DFT results

Fe5Hf6Tc(123) slab [No. 71], spin-restricted
functional: r2SCAN meta-GGA
surface energy: 2.72 J/m2

wurtzite mercury sulfide(21-30) slab [No. 186]
functional: DFT (PBEsol)
surface energy: 0.20 J/m2

A15 IrV3(211) slab [No. 223]
functional: r2SCAN meta-GGA
surface energy: 3.41 J/m2

Ge6Ru7Sc4(111) slab [No. 229]
functional: DFT-LDA
surface energy: 1.92 J/m2